formula & expt. & theory & remark & valence offset (film less substrate) [eV] & conduction offset (film less substrate) [eV] \\
\hline
KNdTe$_2$(0001)/Pb$_2$OClF(111) interface & - & r²SCAN+rVV10 with HSE06 band edges & 4f levels left out & 1.81 & 0.0672 \\
Ca$_2$Ta$_2$O$_7$(100)/cubic BN(110) interface & - & r²SCAN+rVV10 with HSE06 band edges & - & 1.45 & -0.634 \\
Y$_2$SiO$_5$(10$\bar{1}$)/SrBr$_2$(100) interface & - & r²SCAN+rVV10 with HSE06 band edges & - & -0.813 & 0.239 \\
tetragonal GeO$_2$(101)/BeO(10$\bar{1}$0) interface & - & r²SCAN+rVV10 with HSE06 band edges & - & 0.609 & -5.24 \\
hexagonal CdS(11$\bar{2}$0)/CdTe(110) interface & the interface of CdTe with CdS: valence band offset = 0.94 eV (in size), conduction band offset = 0.03 eV (CdTe's edge is the higher, approximate, actual solar-cell interface) & r²SCAN+rVV10 with HSE06 band edges & - & -1.01 & -0.112 \\
hexagonal MoS$_2$(0001)/CdSnP$_2$(110) interface & - & r²SCAN+rVV10 with HSE06 band edges & - & -0.0787 & 0.169 \\
Si(100)/Sr$_2$Ta$_2$O$_7$(010) interface & - & r²SCAN+rVV10 with HSE06 band edges & - & 3.70 & 0.454 \\
CaGa$_2$As$_2$(10$\bar{1}$4)/SrTiO$_3$(100) interface & - & r²SCAN+rVV10 with HSE06 band edges & - & 4.04 & 1.11 \\